When VPdPt4 [C2/m, #12] is calculated with DFT (PBEsol), the density of states within about 0.4 eV of the Fermi level is 1.080 states/eV per atom.

We ran DFT (PBEsol) on RbBaP [F-43m, #216] and found that its Poisson's ratio (Hill average) is 0.320, its longitudinal speed of sound in a polycrystal is 3.197 km/s, its transverse speed of sound in a polycrystal is 1.644 km/s and its elastic Debye temperature is 163.2 K.

We ran DFT (r2SCAN) on Ba2LiCuAs2 [C2/m, #12] (1 + 1 superlattice) and found that its energy of formation is -0.95 eV/atom.

We ran DFT (PBEsol) on Sc2Fe2CoAl [C2/m, #12] and found that its net moment is 0.54 μB/atom.

We ran DFT (r2SCAN) on MoWB2O8 [P-4, #81] (1 + 1 superlattice) and found that its energy of formation is -2.09 eV/atom.

We ran DFT (r2SCAN) on SrNiRuSiGe [Imm2, #44] (3 + 3 superlattice) and found that its volume is 18.0 Å³/atom.

When Mo2S2SeTe [P3m1, #156] is calculated with r2SCAN+D3(BJ), the lattice constant a is 3.289 Å, the lattice constant c is 12.87 Å, the density is 6.369 g/cm³, the mean distance to the nearest neighbour is 2.482 Å and the mean distance from Mo to its 6 nearest neighbours is 2.516 Å.

We ran DFT (PBEsol) on RhZn2Ga [P2_1/m, #11] and found that its energy of formation is -0.37 eV/atom.

When Rb2CuAuC4 [P4/mmm, #123] (3 + 3 superlattice) is calculated with N12-SX, the onset of strong absorption (10 per μm) is 3.051 eV, the reflectance at 589 nm is 11.87 %, the refractive index at 589 nm is 2.051, the extinction coefficient at 589 nm is 0.000, the refractive index at 193 nm is 1.317 and the extinction coefficient at 193 nm is 0.584.

When Hf2WAl2Ga [C2/m] is calculated with DFT (r2SCAN), the volume is 17.2 Å³/atom.

When a two-dimensional crystal of Ni3GaTe2 (two layers, turned 180°, Te over Te) is calculated with rVV10, the density of states within about 0.2 eV of the Fermi level is 0.696 states/eV per atom and the binding energy of the two layers is 0.392 J/m².

When Ti2AgAu [P2/m, #10] (2 + 2 superlattice) is calculated with HISS, the theoretical band gap is 0.00 eV.

When RbKCu2C4 [P-4m2, #115] (1 + 1 superlattice) is calculated with MS-PBEl, the onset of strong absorption (10 per μm) is 2.480 eV, the reflectance at 589 nm is 15.55 %, the refractive index at 589 nm is 2.302, the extinction coefficient at 589 nm is 0.003, the refractive index at 193 nm is 1.483 and the extinction coefficient at 193 nm is 0.408.

When CoNi3Ge2 [P4mm] is calculated with DFT-LDA, the theoretical band gap is 0.00 eV.

When MnPtSe2S2 [P2_1/m, #11] (2 + 2 superlattice) is calculated with rev-vdW-DF2, the largest spin moment on one atom is 2.763 μB.

We ran DFT-LDA on Mg2Cd2CoCu3 [P4/mmm, #123] (2 + 2 superlattice) (remark: doubtful: differences from other cells or methods may come from unequal k-meshes, smearings or other settings) and found that its largest spin moment on one atom is 0.655 μB.

When YNi2Si2 [P4/nmm] is calculated with DFT (PBEsol), the theoretical band gap is 0.00 eV.

We ran MACE-MPA-0 (machine-learned potential) on BaPtGaSn2 [I4mm, #107] and found that its elastic constant C44 is 31.80 GPa, its Poisson's ratio (Hill average) is 0.289, its longitudinal speed of sound in a polycrystal is 3.380 km/s, its transverse speed of sound in a polycrystal is 1.843 km/s and its elastic Debye temperature is 206.8 K.

When ZrTiIr [Imma, #74] is calculated with DFT (PBEsol), the density of states within about 0.4 eV of the Fermi level is 0.797 states/eV per atom.

We ran LAK on LiMgPdSn-type MnFeCoGa (1 + 1 superlattice) and found that its volume is 13.2 Å³/atom.

We ran MACE-MPA-0 (machine-learned potential) on FePd2Ag [P4/mmm, #123] and found that its bulk modulus is 130 GPa.

When ZnCdC2N4 [P-3m1] (3 + 3 superlattice) is calculated with HSE03, the theoretical band gap is 3.28 eV.

We ran r2SCAN+rVV10 on RbTlF2 [Pmma, #51] (4 + 4 superlattice) and found that its volume is 21.5 Å³/atom.

When AgLaPdPtAl2 [P2/c, #13] (2 + 2 superlattice) is calculated with r2SCAN+SOC, the volume is 19.4 Å³/atom.